First-principles data

| formula | case | functional | remark | quadrupole coupling C_Q of ⁶⁷Zn [MHz] | field-gradient asymmetry η |
|---|---|---|---|---|---|
| InGaZnO4 quenched into the amorphous state at 270 K ps⁻¹ | Zn atom (neighbours O at 1.89, 1.94 and 2.07 Å; H at 1.71 Å; nearest metal Ga at 2.66 Å; 1.71 Å from the defect) at interstitial H (charge -1; as H on metal; nearest metals Zn at 1.7 Å, In at 1.8 Å, Zn at 2.9 Å, Ga at 3.2 Å and In at 3.4 Å) | r2SCAN meta-GGA | such values missed their lab check; a learned potential made the glass; usually not the lowest form at this charge; includes a lasting rearrangement of the glass | -22.2 | 0.41 |